Simulation summary

## CeNiTl [P-62m]
DFT (PBEsol) results
magnetization M: 0.00 Bohr magnetons per atom

## TaV2C [C2/m], spin-orbit: if heavy
Ziman's formula (on r2SCAN's electron-phonon coupling, with PBEsol's spin-orbit correction) results
relative increase in electron-phonon resistivity with temperature at 300 K in r²SCAN (spin-orbit correction included, if any): 0.411 % per K

## In3AlO6 [Ia-3]
r2SCAN meta-GGA results
clamped-ion permittivity ε∞ computed with the r2SCAN functional: 4.02

## zirconium tin germanide ZrSnGe [Cmcm]
r2SCAN meta-GGA results
shear modulus: 55 GPa
modulus of elasticity: 138 GPa

## InZnPSe [R3m]
phonons at Γ and the response to a field (r2SCAN) results
zero-frequency dielectric constant ε(0) given to AMSET: 11.3
ħω_po: 31 meV

## NiAs-type CrSb [P6_3/mmc]
r2SCAN, from the optical spectrum results
plasma frequency ωp of the free electrons: 2.99 eV

## Pd(HF2)F4 [C2/m]
r2SCAN meta-GGA results
magnetization M: 0.00 Bohr magnetons per atom

## Cu2PSe3 [Imm2], (100)-oriented surface
r2SCAN meta-GGA results
γ_surf: 0.25 J m-2